DFT results

[DFT (r2SCAN)] rhombohedral Ir5NiCo4 (space group R3m, rhombohedral): mass per unit volume = 16.27 g/cc, energy above the convex hull of competing phases = 41 meV atom⁻¹, atomization energy per atom = 5.89 eV atom⁻¹, electronic density of states at the Fermi level N(EF) = 0.79 per eV per atom
[r2SCAN+U] trigonal InMn2CuO4 (space group P-3m1, trigonal): theoretical minimum direct energy gap = 0.84 eV
[r2SCAN+rVV10] orthorhombic CrZn2S4 (space group Pnnm, orthorhombic): atomic volume = 18 Å³/atom
[DFT (r2SCAN)] orthorhombic Fe2BaGeSe6 (space group I222, orthorhombic): maximum on-site magnetic moment = 3.44 μB, magnetisation μ0M = 0.00 T, E(lowest non-FM order) − E(FM) = -474 meV per magnetic atom
[DFT (r2SCAN)] tetragonal FeMn2S3 (space group I4/mmm, tetragonal): atomic volume = 17 Å³/atom
[DFT (r2SCAN)] monoclinic PdMgY2O5 (space group P2_1, monoclinic): theoretical E_gap = 1.8 eV
[r2SCAN+U] BaNi2SiO6 (space group Cm) (remark: the magnetic order is undecided): maximum on-site magnetic moment = 1.68 μB, magnetisation μ0M = 0.09 T
[DFT (r2SCAN)] rhombohedral ScTh2CPO2 (space group R3m, rhombohedral): bulk modulus K = 141 GPa